Simulation summary

| compound | system | functional | remark | share of the conduction band minimum on layer 1 from the bottom [%] | share of the conduction band minimum on layer 2 from the bottom [%] | share of the conduction band minimum on layer 3 from the bottom [%] | share of the conduction band minimum on layer 4 from the bottom [%] |
|---|---|---|---|---|---|---|---|
| 4-layer WSe2 nanosheet with mixed stacking (AbA BcB CbC BaB) | sites lettered from the bottom, anions in capitals | rev-vdW-DF2 with spin-orbit coupling | not checked against measurements | 37 | 46 | 15 | 2 |